Simulation summary

When BaGe₆ (barium germanide) (No. 63) is calculated with r²SCAN, the ΔE_f is -0.18 eV/atom.
We ran SevenNet-0 (machine-learned potential) on CsAgF₃ (cesium silver fluoride) (No. 140) and found that its ΔE_f is -1.85 eV/atom.
When MgBi2O4 (C2/m) is calculated with HSE, the ΔE_f is -1.41 eV/atom.
When NaCd₂GaO₄ (sodium cadmium gallium oxide) (No. 121) is calculated with DFT-LDA, the ΔE_f is -1.61 eV/atom.